Calculated properties

According to r2SCAN+rVV10, the reaction O-InMe2* + tBuOH → O-InMe(OtBu)* + CH4 (co-reactant's ligand exchange; following O-H* + InMe3 → O-InMe2* + CH4; the grafted In is bonded to one O and one OH of the surface) on α-cristobalite SiO2(101) at a hydroxyl coverage of 4.9 nm⁻² (one OH per silanol Si) (periodic cell with a 1.63 nm² cross section) has a d_In–O (newly formed bond, final state) of 2.03 angstrom and a d_H–O (newly formed bond, final state) of 1.01 angstrom.